{"formula": "C", "sg": "Fd-3m", "case": "Sb on C's site, charge 0, spin 1/2, about C3v symmetry, nucleus: Sb with 7 C at 1.87 to 2.58 Å, part of the defect and with the most spin", "xc": "PBEsol on HSE06 geometries", "remark": "the cell is far too small for this state", "CQ(¹²¹Sb) [MHz]": 35.6, "site spin magnetisation (Voronoi-cell integration) [electrons]": 0.044}